1. Ge solute atom at the [11̄0]-axis Σ11 symmetric tilt CSL boundary on the (113) plane of fcc Cu, most energetically favourable site, 1 impurity atom per 0.85 nm²: r²SCAN smallest Ge-Cu spacing around the Ge solute 2.39 angstrom, q_Bader of the Ge solute -0.03 e, V_Vor(Ge solute) 12.1 Å3